Computed values

Within GGA-PBEsol, Ge4Sn4S2Te5Se (P2/m, no. 10) (under biaxial strain of +3% in the (001) plane, other dimensions fixed) is found to have a strain energy per atom of 16.16 meV atom⁻¹ and an average of the two in-plane principal stresses (tension taken as positive) of 3.252 GPa.

Within GGA-PBEsol, RhSbS (Pmn21) is found to have an average DOS within approximately ±0.2 eV of the Fermi level of 0.050 states/eV per atom, a Hill shear modulus of 68.69 GPa, an isotropic Young's modulus in the Voigt–Reuss–Hill (VRH) scheme of 176.4 GPa, a VRH Poisson's ratio of 0.284, an isotropic aggregate V_P of 5.475 km/s and a polycrystalline transverse sound velocity of 3.009 km/s.

In2ZnAg (R-3m, no. 166) ((0001) in-plane biaxial strain of +2.4%) was studied in GGA-PBEsol, where its volume per atom equals 20.6 Å³/atom.

Ru3Ta (Pmm2, no. 25) (lattice fixed to that of CrRu3) was studied in r²SCAN, where its mean nearest-neighbour distance equals 2.591 Å and its mean distance between the tantalum site and the 12 closest atoms equals 2.649 Å.